Computed values

the elementary step CH3CH2OH* → CH2CH2OH* + H* on PF3-covered Mo(110) with 3.6 preadsorbed PF3 per nm² (surface cell area 1.12 nm²) was studied in rev-vdW-DF2 (remark: not checked against measurements), where its ΔE_rxn (species adsorbed separately) equals -0.57 eV.
Within rev-vdW-DF2//r2SCAN+rVV10, the reaction CH3* → CH2* + H* (decomposition of an adsorbed fragment; the group's H moves to a surface Ga atom that is two bonds from its site, and its C atom bonds to a surface Sb atom that is bonded to its site) at two bonded surface atoms (Ga-CH3 and Sb-H) on otherwise clean GaSb(110) surface (1.58 nm² surface cell) (remark: r2SCAN+rVV10 missed its lab check on barriers; a structure isn't fully relaxed) is found to have a forward activation energy of 3.01 eV and a reverse activation energy of 1.74 eV.
Within harmonic transition-state theory on rev-vdW-DF2, the reaction RuCp2* → Ru(Cp)* + (Cp)* on Ru(10-15) (remark: this method missed its lab check on barriers; an adsorbate's ring lies on the surface, and has nearly left its metal; DFT didn't follow the whole path) is found to have a log10 of the backward rate constant in site⁻¹ s⁻¹ at 300 °C and unit coverages of -3.1.
gaseous ScCl3(PMe3)⁻ (doublet, anion of: trichloro(trimethylphosphine)scandium) was studied in ωB97X-D3(BJ), where its Hirshfeld partial charge on scandium equals 0.14 e, its lowest net atomic charge on Cl from Hirshfeld population analysis equals -0.42 e, its most positive chlorine Hirshfeld atomic charge equals -0.39 e, its Hirshfeld charge on the PMe3 ligand equals 0.05 e, its Hirshfeld spin density on Sc equals 0.81 and its lowest Hirshfeld spin population (Nα − Nβ) on one Cl atom equals 0.02.
interstitial H in amorphous In-Ga-Zn oxide (In:Ga:Zn = 10:1:1) (177-atom sample no. 1) was studied in r2SCAN + transition-state theory (remark: a learned potential made the glass; the activation energy is too high, to judge by measurements), where its log10 of the frequency factor D0 for diffusion in cm²/s, charge +1, 100–400 °C equals -0.7.
Within DFT (LDA), aluminum and phosphorus co-doped HfO2, monoclinic P21/c polymorph, 3.12% and 3.12% of cation sites respectively (cell and ions relaxed to zero stress, single Hf30AlPO64 SQS cell) (remark: not checked against measurements; a more distorted form of the stress-free polar phase is lower) is found to have an energy above the polar orthorhombic phase (Pca2_1) of -49.6 meV per formula unit.
Ca on Ga's site next to F on O's site in β-Ga2O3 (space group C2/m) (charge +1, spin 1/2, on the O site with 3 Ga at a mean 1.91 Å and the Ga site with 6 O at a mean 2.00 Å, about C1 symmetry, nucleus: O with 2 Ga at 1.90 to 2.07 Å and 1 Ca at 2.31 Å, with the most spin) was studied in DFT-HSE06, where its l = 1 component of the spin population in the atom's PAW sphere equals 0.675 electrons.
The reaction Si-C + HBr → Si-Br + H-C of one molecule with one Si-C bond in bridged organosilica glass (SiCOH) with 25% CH2 and 75% O bridges (simulated as Si32C16O48H32) (product state for one representative 1.85 Å Si–C bond, attacked Si initially coordinated by 2 O and 2 C, leaving C by 2 H and 2 Si at 109°, 109° and 110° to that bond) was studied in r2SCAN+rVV10 (remark: the glass is a bond-switching model), where its net Bader charge of the silicon atom under attack equals 2.98 e, its net atomic charge of the leaving C from Bader analysis equals -0.82 e, its Bader charge on the Br atom of the molecule equals -0.68 e and its QTAIM charge of the transferred H atom equals 0.04 e.